DFT results

When RuCl2(CO)3* dissociation to RuCl2(CO)2* and CO* on Al-precovered, Al-terminated RuAl(100) (14.9 added atoms/nm²) (1.07 nm² of surface per periodic cell) is calculated with RPBE//rev-vdW-DF2 (remark: it may split as it lands; the layer is metastable; only an estimate, as no saddle converged; further bonds break past the saddle), the activation barrier relative to the adsorbed reactant is 0.73 eV.
We ran r²SCAN+rVV10//rev-vdW-DF2 on loss of an H atom from surface-bound Mo((CH$_3$)$_3$CN)2(N(CH$_3$)$_2$)2, leaving Mo((CH$_3$)$_3$CN)2(CH$_3$NCH$_2$)(N(CH$_3$)$_2$)* and H* on Mo(110) with a 14.3 Zn/nm² precoverage (periodic surface cell of 1.75 square nanometres) (remark: the same calculation in rev-vdW-DF2 missed its lab check on clean surfaces' barriers) and found that its activation barrier relative to the adsorbed reactant is 1.68 eV and its apparent activation energy relative to the gas-phase reactant is -0.06 eV.
We ran optB88-vdW//rev-vdW-DF2 on dissociation of adsorbed cyclo[CH$_2$CH$_2$CH$_2$CH$_2$CH] into cyclo[CH$_2$CH$_2$CH$_2$CHCH]* and H* on Ir(100) (remark: the same calculation in rev-vdW-DF2 missed its lab check) and found that its activation barrier relative to the adsorbed reactant is 0.27 eV.
We ran optB88-vdW//rev-vdW-DF2 on bond scission in adsorbed CH$_3$CH(CH$_3$)NCHCH yielding CH$_3$CH(CH$_2$)NCHCH* + H* on the Ni/Si termination of NiSi(010) (Miller indices for b < a < c) (remark: the same calculation in rev-vdW-DF2 missed its lab check) and found that its activation barrier relative to the adsorbed reactant is 1.09 eV.
When the reaction Rh(EtCp)(CO)2* → Rh(CO)2* + (EtCp)* on Rh(111) precovered with 1.3 (EtCp) per nm² (periodic surface cell of 1.57 square nanometres) is calculated with r²SCAN+rVV10//rev-vdW-DF2 (remark: the same calculation in rev-vdW-DF2 missed its lab check on clean surfaces' barriers; only an estimate, as no saddle converged; the slab's lower magnetic state isn't used), the activation barrier relative to the adsorbed reactant is 0.88 eV and the apparent activation energy relative to the gas-phase reactant is -3.09 eV.
We ran optB88-vdW//rev-vdW-DF2 on the reaction Cu(CH3)* → Cu* + CH3* on Al/Cu-terminated η2-CuAl(001) (axes b < c < a) (remark: the same calculation in rev-vdW-DF2 missed its lab check) and found that its activation barrier relative to the adsorbed reactant is 0.58 eV.
We ran optB88-vdW//rev-vdW-DF2 on the reaction Ru(C6H6)(chd)* → Ru(chd)* + C6H6* on Ru(0001) precovered with 7.5 CO per nm² (1.59 nm² cell, chd: 1,3-cyclohexadiene) (remark: the same calculation in rev-vdW-DF2 missed its lab check on clean surfaces' barriers; the path may rise further; only an estimate, as no saddle converged) and found that its activation barrier relative to the adsorbed reactant is 0.82 eV.
We ran r²SCAN+rVV10//rev-vdW-DF2 on cyclo[CH$_2$CH$_2$CH$_2$CHCH](ads) → cyclo[CH$_2$CH$_2$CHCHCH](ads) + H(ads) over Al-terminated NiAl (100) (remark: the same calculation in rev-vdW-DF2 missed its lab check) and found that its activation barrier relative to the adsorbed reactant is 0.90 eV and its apparent activation energy relative to the gas-phase reactant is -1.03 eV.
We ran optB88-vdW//rev-vdW-DF2 on the reaction Hf(NH2)CpCl3* → Hf(HCl)Cp(NH)Cl2* on Hf/N-terminated HfN(100) (remark: the same calculation in rev-vdW-DF2 missed its lab check; the path's real top is probably higher; probably too high; only an estimate, as no saddle converged) and found that its activation barrier relative to the adsorbed reactant is 2.57 eV.
When the reaction Si2Cl6* → 2 SiCl3* on Mo/Si-terminated tetragonal MoSi2(110) is calculated with rev-vdW-DF2 (remark: this method missed its lab check; the barrier may be too low, as DFT didn't follow the whole path; it probably has a faster way to split), the activation barrier relative to the adsorbed reactant is 0.25 eV and the apparent activation energy relative to the gas-phase reactant is -1.86 eV.
We ran optB88-vdW//rev-vdW-DF2 on the elementary step SiHCl$_3$* → Cl* + SiHCl$_2$* on an Si-terminated MnP-type RhSi(011) slab (lattice setting b < a < c) carrying 12.6 preadsorbed Si per nm² (periodic surface cell of 1.58 square nanometres) (remark: the same calculation in rev-vdW-DF2 missed its lab check on clean surfaces' barriers; the search may have missed a lower arrangement of the layer; the saddle is mainly another motion than the bond's breaking) and found that its activation barrier relative to the adsorbed reactant is 0.41 eV and its apparent activation energy relative to the gas-phase reactant is -0.13 eV.
When Al(CH$_3$)$_3$I* → Al(CH$_3$)$_3$* + I* on Al/Cu-terminated θ-CuAl$_2$(101) is calculated with rev-vdW-DF2 (remark: this method missed its lab check; only an estimate, as no saddle converged), the activation barrier relative to the adsorbed reactant is 0.10 eV.
We ran optB88-vdW//rev-vdW-DF2 on the surface reaction CH$_2$CHCH_ads → CHCHCH_ads + H_ads on C54-type TiSi$_2$(131) terminated by both Si and Ti atoms (axis convention a < b < c) (remark: the same calculation in rev-vdW-DF2 missed its lab check) and found that its activation barrier relative to the adsorbed reactant is 0.75 eV.
We ran optB88-vdW//rev-vdW-DF2 on the fragmentation of adsorbed CH$_3$OH into CH$_3$ and OH adspecies on Al-terminated Ni$_2$Al$_3$(10$\bar{1}$1) (remark: the same calculation in rev-vdW-DF2 missed its lab check) and found that its activation barrier relative to the adsorbed reactant is 0.89 eV and its apparent activation energy relative to the gas-phase reactant is -0.07 eV.